Simulation summary

With DFT-HSE06, we obtain for Ti5MoAl2C4 (P-3m1) a calculated band gap Eg of 0.00 eV.

With r²SCAN+rVV10, we obtain for Sr6SSe3Te2 (C2/m) a calculated band gap Eg of 2.25 eV.